First-principles data

Mn diffusion along the Σ17 (410)[001] symmetric tilt grain boundary in fcc Cu by r2SCAN meta-GGA (remark: this method missed its lab check) → activation energy for diffusion along [1-40] (including any defect formation energy) 2.00 eV
amorphous solid Ru50Mo50, melt-quenched by DFT (PBEsol) (remark: a learned potential made the glass) → typical Mo–Mo nearest-neighbor distance 2.62 Å, typical Mo→Ru NN distance 2.53 Å, typical Ru–Ru nearest-neighbor distance 2.57 Å
hydroxylated monoclinic ZrO2(-111), with 4.5 bridging OH per nm², surface Zr atom (bonded to 7 O, and to O of the adsorbate; 1.2 Å below the adsorbate-free surface's top heavy atom) beside intact adsorbed dicobalt hexacarbonyl tert-butylacetylene, coverage 0.75 per nm² by r²SCAN ΔSCF on r²SCAN+rVV10 geometries (remark: its lab check passed, but had no case like this; its calibration, in a metal, may not carry over; at best metastable, as a reacted form is lower; less sure, as electrons probably drifted into a level that the hole pulls down; less sure for a transition metal in a compound) → Zr 3d5/2 core ionization energy (relative to the vacuum level of the surface with no adsorbate, calibrated using one experimental peak) 186.61 eV
amorphous In-Ga oxide (In:Ga = 1:2), In atom (bonded to 5 O at 2.07 to 2.25 Å), defect-free, quenched sample 7 by r²SCAN with semicore states (remark: such values missed their lab check, which had only other elements; a learned potential made the glass) → ¹¹⁵In nuclear quadrupole coupling constant (C_Q) -133 MHz
TiSi (Pnma), randomly placed Ti atoms on Si sites, 3.1 per 100 lattice sites, or 6% of the Si sites, begun with parallel moments, atoms at rest, averaged over directions, two spin channels in parallel by PBEsol + Kubo-Greenwood (remark: spin mixing could raise it; may be somewhat high, as the method gives the perfect crystal a resistivity too; the host has few or slow carriers, so it may be off severalfold; relaxed without spin) → ρ0 157 μΩ cm, ρ_res/c (c = defect concentration) 50 μΩ cm per % of sites
Si-H/NH-terminated β-Si3N4(0001) at 6.0 and 6.0 nm⁻² respectively, etch step (*N)2(*NH)SiH + HCl(g) → (*N)(*NH)SiHCl + *NH (HCl breaking the Si-N back bond (to *N)), 1.50 nm² cell by r²SCAN+rVV10 → Si-Cl distance at the transition state (a bond that the reaction forms) 2.22 Å, N-H distance at the transition state (a bond that the reaction forms) 1.02 Å, chlorine–hydrogen separation in the transition state for the bond that breaks 3.77 Å, silicon–nitrogen separation in the transition state for the bond that breaks 2.50 Å
Zr (zirconium) (P63/mmc), vacancy-mediated Pt diffusion, on Zr's site, paired with a vacancy of Zr by PBEsol on r²SCAN geometries (remark: not checked against measurements) → migration barrier within the (001) plane 1.01 eV, upper limit on the migration energy for diffusion in all three dimensions 1.01 eV, highest saddle-point energy for solute jumps, relative to the most stable solute–vacancy pair 1.02 eV, solute–vacancy binding energy (positive = attractive) 0.18 eV
trimethylsilylated α-cristobalite SiO2(101) (2.4 OSiMe3/nm², 2.4 OH/nm²), C atom (in C5H8O2; bonded to 3 H and C; one of 2 alike) of reacted acetylacetone (enol) (turned into C6H11O2 (with CH3 from the slab, on Si)), coverage 0.61 per nm² by PBEsol ΔSCF on r²SCAN+rVV10 geometries (remark: not checked against measurements; one of several forms of this termination; other products may be lower) → ΔBE(C 1s) relative to the C bonded to 3 H and C in gaseous acacH, average of 2 such atoms -1.71 eV
Si3Ge:Ga (P-4m2, [Ga] = 2.5×10²⁰ cm⁻³, 0.694% of Si sites), ordered alloy, periodic array of neutral dopants, site beside 2 Si and 2 Ge, at the undoped r2SCAN lattice, site symmetry mm2, no spin-orbit coupling by LAK on r²SCAN geometries (remark: not checked against measurements; another form is close in energy, and other methods may prefer it) → Γ→Z conduction valley energy at fraction 0.33 relative to the conduction band edge (undoped host) 0.156 eV, doping-induced change in the energy of the conduction valley at 0.33 of the way along Γ→Z relative to the CBM -0.002 eV
single interstitial Al atom in a-GeSe2, charge +1, Fermi level at mid-gap, mean over cells' lowest sites by r²SCAN+rVV10 on r²SCAN geometries (remark: not checked against measurements; a learned potential made the glass; the guest binds to a flaw of the glass in some cells) → solution energy relative to bulk Al -1.74 eV, dissolution energy with respect to a free Al atom -5.48 eV
an N vacancy near the interface of h-BN on monolayer WSe2, 1.9 Å into the h-BN from interface 1, at a site bonded to 3 B by HSE06+D3(BJ) (remark: one site in one model; one charge is only metastable; includes a wider rearrangement of the stack; not converged with the cell's size; this method missed its lab check) → vertical trap level above EV of monolayer WSe2 for charge -1 to 0 1.99 eV, E_relax after vertical transition (-1 → 0) 0.25 eV, configuration-coordinate difference ΔQ between the 0 and -1 charge states 1.4 amu^½ Å
gas-phase conversion of ZrCl3F to ZrCl2F2 via protonolysis by HF with release of HCl by ωB97M-V//ωB97X-D3(BJ) (remark: this method missed its lab check on activation energies) → ΔH‡(298 K) relative to separated reactants on the singlet surface -6.5 kJ/mol
amorphous Si28B6P4O75 (BPSG, 3 B : 2 P : 14 Si), reaction P=O + HCl → P(Cl)-OH of one molecule with one P=O bond, at one 1.45 Å bond picked for a low transition state and for a low product, with the attacked P bonded to 4 O, and the double bond's O to 1 P by transition-state theory on r²SCAN+rVV10 (remark: not checked against measurements; the glass is a bond-switching model; may be several orders of magnitude too high; no tunnelling or back reaction) → intrinsic rate constant at 25 °C with the molecule in place at the bond (log10 of the value in s⁻¹) -8.2, reaction rate per bond at 25 °C in equilibrium with a gas reservoir at 1 bar (log10 of the value in s⁻¹) -8.2
rhombohedral LaAlO3, Bi replacing Al, net spin 1 μB at charge +1 and 0 μB at charge 0 by HSE06 hybrid DFT (remark: one charge is never the lowest (negative U)) → (+/0) defect level above the top of the valence band 2.82 eV, (+/0) defect level below the bottom of the conduction band 2.64 eV
alpha-germanium, S–O defect pair (S_Ge–O_i), at the measured lattice, charge +2, Cs symmetry, local vibrational mode: the 3rd highest of 3 by RPBE → vibrational wavenumber in the harmonic approximation using a cell with 64 sites and a single k point 307 1/cm
low-k organosilicate glass (SiCOH) with a 1:1 CH3:Si ratio (Si22C22O33H66 supercell), reaction Si-CH3 + H2S → Si-SH + CH4 of one molecule with one Si-CH3 bond, at one 1.85 Å bond picked as typical, with the attacked Si bonded to 3 O and 1 C, and the leaving C to 3 H and 1 Si at angles of 110°, 111° and 112° to the bond by r²SCAN on r²SCAN+rVV10 geometries (remark: the same calculation in r2SCAN+rVV10 missed its lab check on reaction energies; the glass is a bond-switching model) → E(reacted glass) + E(gas-phase by-product) − E(pristine glass) − E(gas-phase reactant) -0.68 eV
a-SiC:H with 42 at.% H (modeled as Si40C44H60), reaction Si-H + H2S → Si-SH + H2 of one molecule with one Si-H bond, at one 1.5 Å bond picked for a low transition state, with the attacked Si bonded to 1 H and 3 C, and the leaving H to 1 Si by r²SCAN on r²SCAN+rVV10 geometries (remark: barely checked against measurements; the glass is a bond-switching model; probably about 0.2 eV too low, to judge by coupled cluster on molecules) → transition state energy ETS (referenced to the free gas and pristine glass) 1.84 eV, activation energy relative to the molecule's lowest-energy state next to the bond 1.54 eV
1,3-CHD* → cyclo[CH2CHCHCHCHCH]* + H* on the Ir(100) surface, chd: 1,3-cyclohexadiene by harmonic transition-state theory on optB88-vdW//rev-vdW-DF2 (remark: the same calculation in rev-vdW-DF2 missed its lab check on barriers) → log10(k1/s⁻¹), forward step, T = 200 °C 11.8, log10(k1/s⁻¹), forward step, T = 300 °C 12.0, log10(k1/s⁻¹), forward step, T = 400 °C 12.1, lg(k_rev/s⁻¹) at 300 °C, site-normalised, unit coverages 3.6, log10 of the fraction of gas-phase collisions with the surface that lead to reaction at 300 °C 0.0
amorphous indium zinc oxide with an atomic In:Zn ratio of 5:1, O atom (neighbours In at 2.14 Å (which has 6 O), In at 2.21 Å (5 O), In at 2.27 Å (5 O), In at 2.36 Å (5 O); 1.92 Å from the defect) at an O vacancy (charge +2; the missing O was bonded to 2 In and 1 Zn; nearest metals In at 1.9 Å, Zn at 2.0 Å, In at 2.2 Å, In at 3.0 Å and In at 3.2 Å), 1 eV broadening, energy scale calibrated to ZnO's measured peak by LAK with a full core hole on r²SCAN geometries (remark: not checked against measurements; a learned potential made the glass; the structure isn't a minimum in HSE06) → O K-edge absorption cross section at the 1st of 2 peaks 1.43 Mb, O K-edge XANES peak height (absolute cross section, 2nd of 2 peaks) 0.65 Mb
reactant-side complex in the gas-phase protolytic ligand exchange RuF5 + CH3CH(CH3)OH → Ru(CH3CH(CH3)O)F4 + HF, quartet by ωB97X-D3(BJ) → S_rel (298 K, 1 bar, separated reactants as zero) -175.7 J/(mol K), sum of Hirshfeld charges on the atoms of the first reactant -0.29 e, net unpaired spin population on the atoms from the first reactant 2.98
ferroelectric orthorhombic hafnium oxide, F–Si defect pair (F_O–Si_Hf), charge 0, spin 1/2, on the O site with 3 Hf at a mean 2.10 Å, about C1 symmetry by r²SCAN on HSE06 geometries (remark: this charge is never the stable one; the electron may be partly the host's own) → total spin population on the F atoms 0.04 electrons, total spin population on the Hf atoms 0.05 electrons, total spin population on the O atoms 0.31 electrons, total spin population on the Si atoms 0.60 electrons
amorphous In-Zn oxide (In:Zn = 1:5), O atom (bonded to 4 Zn at 1.92 to 2.12 Å), defect-free, quenched sample 6 by r²SCAN with semicore states (remark: such values missed their lab check; a learned potential made the glass; the sign means little, as η is near 1) → C_Q(¹⁷O) -2.06 MHz
argutite (germanium dioxide), Mn-for-Ge substitution (Mn_Ge), charge -1, spin 2, about D2h symmetry, nucleus: Ge with 6 O at 1.81 to 1.92 Å, 3.45 Å from the atom with the most spin, mean of 4 alike by HSE06 hybrid DFT (remark: the isotropic part lacks core polarization) → ⁷³Ge Fermi contact hyperfine interaction -1.87 MHz, ⁷³Ge anisotropic hf coupling A_aniso (A∥ = A_iso + 2A_aniso) -0.10 MHz
aqueous Si–N bond cleavage in Si(NHSiH3)(NH2)2-NH2 (Si3N4 cluster model) by H2O with the assistance of NH3, 3 further explicit waters, etchant at 1 mol/L, associative path by PBE0-D3(BJ)/SMD//B3LYP-D4 (remark: this method missed its lab check; the change with temperature is unreliable; ωB97M-V's Si-N barriers are far below those from measured etch rates) → common logarithm of the transition-state theory (TST) rate per bond per second in 1 molar etchant at 80 °C 2.4